DFT results

copper aluminum ditelluride (space group No. 6) | r2SCAN+rVV10 | E_exfol: 17.5 meV/Å² | E_exfol/atom: 73 meV per atom | ionization potential (IP) of the isolated layer: 4.74 eV | monolayer electron affinity: 3.26 eV
LaCuxGa1−xO3 (x = 0.375) (space group No. 167), statistically disordered mixed crystal | r2SCAN (remark: The cell didn't keep the structure that is given, since the atoms of one kind of site moved 0.19 Å together, so its values are those of a distorted form) | mean atomic volume: 11.7 Å³ per atom